DFT results

formula  symmetry  system  method  result
Ba₃Ca₃As₄P₂  No. 155  -  HSE12  computed band gap 0.92 eV
MnRu₂Al₅  No. 139  -  GGA-PBEsol  density of states within about 0.4 eV of the Fermi level 0.505 states/eV per atom; spin polarisation near the Fermi level -59.16 %; largest spin moment on one atom 1.598 μB; energy of mixing from Mn3Al5 and Ru3Al5 in the P4/mmm structure 21.36 meV/atom
Hf₆BGe₂  No. 157  Ta(Hf) (14-fold site), 1/18 substitution  PET-OMat-S (machine-learned potential)  substitution energy 0.07 eV
Rb₂Zn₃S₄  No. 72  V(Zn)⁰ (site 1 of 2), 36 atoms per supercell  HSE06  computed widest gap near the Fermi level 2.929 eV; computed gap between filled and empty levels 0.523 eV; net spin moment of the cell 2 μB; largest spin moment on one atom 0.320 μB